neutral Ca atom interacting with a second neutral Ca atom in vacuum, lowest-lying state found, unrestricted orbitals
functional: scalar-relativistic r²SCAN
expectation value of S² (3 Å apart): 1.16
expectation value of S² (3.25 Å apart): 1.17
expectation value of S² (3.5 Å apart): 0.16
expectation value of S² (3.75 Å apart): 0.11

near-interfacial O_i defect in an a-Al$_{2}$O$_{3}$/a-InGaZn$_{4}$O$_{7}$ stack, 2.3 Å from interface 2 in a-Al$_{2}$O$_{3}$, bonded to 3 Al for q = 0 and to 3 Al for q = -2
functional: r²SCAN
remark: one site in one model; a metastable level in HSE06; the defect moves or rebonds away from this site; not converged with the cell's size; the same calculation in HSE06 missed its lab check
transition level above valence band of amorphous InGaZn4O7 (0/-1): 0.74 eV
transition level above valence band of amorphous InGaZn4O7 (-1/-2): 0.61 eV

clean (10$\bar{1}$0)-oriented slab of wurtzite ZnO, ligand transfer O* + SF4 → O-SF3* + F*, which hands F to a top Zn atom (originally bonded to 3 O), periodic surface cell, 1.34 nm² in area
functional: r²SCAN+rVV10
length of the new F-Zn bond in the product: 2.13 Å
length of the new S-O bond in the product: 1.72 Å

non-crystalline In–Ga–Zn oxide with [In]:[Ga]:[Zn] = 2:3:1, O atom (bonded to 2 Ga and 1 Zn; to 1 In, 2 Ga and 1 Zn without the defect; 3.46 Å from the defect) at interstitial H (charge -1; as a hydroxyl; nearest metals Zn at 2.5 Å, Ga at 2.5 Å, Ga at 2.6 Å, Ga at 2.8 Å and Ga at 3.2 Å)
functional: LAK on r²SCAN geometries
remark: such values missed their lab check; a learned potential made the glass; metals trap two of the electrons, and in HSE06 such forms are almost never as stable as charge +1
quadrupole coupling C_Q of ¹⁷O: 4.26 MHz